Calculated properties

Calculations on tetragonal Al2 As3 B1 [I4̄m2] (fixed Al₂BP₃ cell) with mBJ yield a calculated Eg (direct) of 1.388 eV.
With DFT (r2SCAN), we obtain for orthorhombic Hg2 Sn1 Te4 Zn1 [Pmm2] (remark: doubtful: the gap is so narrow that the bands may be crossed or inverted) a calculated Eg (direct) of 0.680 eV.